Simulation summary

[r²SCAN] 4H-silicon carbide (space group #186), Cd_Si defect, Si_h site, net magnetic moment 2 μB when the charge is 0 and 1 μB when it is -1 (remark: this method missed its lab check): (0/−1) thermodynamic transition level above the valence band edge = 0.67 eV, (0/−1) thermodynamic transition level below the conduction band edge = 1.94 eV
[r2SCAN ΔSCF on r2SCAN+rVV10 geometries] Ru(0001) with one hcp-bound O atom per four top-layer Ru atoms (2×2 periodicity), surface Ru atom (bonded to 9 Ru, and to O of the adsorbate; 1.2 Å below the adsorbate-free surface's top heavy atom) beside intact adsorbed tBuCOOH, θ = 0.99 nm⁻² (remark: its lab check passed, but had no case like this): Ru 3d5/2 binding energy (referenced to the Fermi level, calibrated to one measured line) = 279.76 eV, binding energy offset of the ruthenium 3d5/2 photoemission peak from the substrate's own peak = -0.24 eV, Ru 3d5/2 BE shift from the substrate line (initial-state part only) = -0.19 eV, Ru 3d5/2 XPS shift due to final-state effects, measured from the substrate's own peak = -0.05 eV
[rev-vdW-DF2] Al(C₂H₅)₃ on Al/Sc-terminated Al₃Sc(111) with 10.3 preadsorbed Sc atoms per nm², slab cell with a surface area of 1.16 nm² (remark: the surface itself rearranges): d_min(Al–Sc), adsorbate Al to surface Sc = 2.75 Å, d_min(C–Sc), adsorbate C to surface Sc = 2.33 Å, d_min(H–Sc), adsorbate H to surface Sc = 2.26 Å, Al–C bond distance in the adsorbate = 2.18 Å, C–C bond distance in the adsorbate = 1.53 Å
[HSE06 on r2SCAN+rVV10 geometries] polar orthorhombic (Pca21) ZrO2 with Y on 12.5% of the cation sites and Mo on 6.25% of the cation sites, stress-free, one quasi-random Zr26Y4Mo2O64 cell, uniform polarization reversal with the polar and spacer layers swapping roles (remark: not checked against measurements): ferroelectric switching energy barrier = 11.9 meV per formula unit
[HSE06] w-GaN:La with La at 16.7% of cation sites, no applied stress, one SQS realization with cell contents Ga₄₀La₈N₄₈ (remark: the same calculation in r2SCAN+rVV10 missed its lab check): high-frequency relative permittivity ε∞ perpendicular to c = 5.73, electronic dielectric constant along [0001] = 5.80
[scalar-relativistic MP2] Ag–La pair (neutral atoms, isolated), ΔE = E_pair − ΣE_atom, lowest electronic state identified (remark: not checked against measurements): interatomic potential at 0.6 Å = 1965.4 eV, interatomic potential at 0.7 Å = 1142.5 eV, interatomic potential at 0.8 Å = 711.4 eV, interatomic potential at 0.9 Å = 443.1 eV, interatomic potential at 1 Å = 274.3 eV, interatomic potential at 1.1 Å = 171.3 eV
[PBEsol] monolayer MoTe₂ with an adsorbed Cu_2 cluster, lowest-lying isomer found, unreacted with the support (remark: the same calculation in r2SCAN+rVV10 missed its lab check): per-atom dissociation energy of the supported cluster into isolated adatoms = 0.35 eV, detachment energy of one atom to an isolated adatom = 0.70 eV, energy per atom above the bulk-metal reference = 1.98 eV, Eb = (E_slab + n E_atom − E_cluster/slab)/n = 2.10 eV
[LAK on r2SCAN geometries] amorphous In-Ga-Zn oxide (In:Ga:Zn = 2:2:1), O atom (bonded to 2 In, 1 Ga and 1 Zn at 1.91 to 2.30 Å), defect-free, quenched sample 2 (remark: such values missed their lab check; a learned potential made the glass): ¹⁷O quadrupolar coupling constant C_Q = -4.26 MHz
[HSE06] H_i near the Al₂O₃/Al₀.₂₅Ga₀.₇₅N(0001) interface, z = 5.0 Å into the a-Al₂O₃ from interface 1, Al₀.₂₅Ga₀.₇₅N Ga face (0001) against amorphous Al₂O₃, coordination 1 O (q = +1) and 2 Al (q = -1) (remark: one site in one model; a metastable level; the H stays a proton, with its electrons on the stack's own atoms; its depth differs with its charge; this method missed its lab check): 0/-1 CTL relative to the Al₀.₂₅Ga₀.₇₅N VBM = 1.56 eV, trap level (0/-1) below EC of Al₀.₂₅Ga₀.₇₅N = 2.15 eV, trap energy ET − EV for the 0/-1 transition, with respect to the a-Al₂O₃ valence band = 2.19 eV, conduction band minimum of amorphous Al₂O₃ minus the (0/-1) charge transition level = 3.25 eV
[PBEsol] lanthanum-doped ZrO₂ in the polar Pca2_1 phase, La on 6.25% of cation sites with compensating V_O on 1.56% of O sites, single-domain (001) epitaxial film at -1% in-plane biaxial strain, single Zr₃₀La₂O₆₃ SQS, 1 ∥ long axis, 3 ∥ polarization defined relative to the fluorite phase (remark: not checked against measurements): stiffness matrix element C11 = 363 GPa, stiffness matrix element C22 = 346 GPa, stiffness matrix element C33 = 358 GPa, stiffness matrix element C23 = 128 GPa, stiffness matrix element C13 = 121 GPa, stiffness matrix element C12 = 154 GPa
[r²SCAN] ZrO₂ in the antipolar Pbca structure with a cation-site Si doping level of 6.25%, 0% biaxial strain relative to the polar phase's (111) plane, lowest-energy orientation for this phase, one Zr₃₀Si₂O₆₄ SQS cell (remark: not checked against measurements): smallest of the three pseudocubic lattice parameters = 5.054 Å, bpc (apc ≤ bpc ≤ cpc) = 5.091 Å, longest pseudocubic lattice constant = 5.246 Å
[B2GP-PLYP-D3(BJ)//ωB97X-D3(BJ)] gaseous RuI(CO)2, name: dicarbonyliodoruthenium (remark: not checked against measurements; probably a little low, as the bonds to iodine come out too short): EA (vertical) = 2.89 eV, anion VDE = 3.25 eV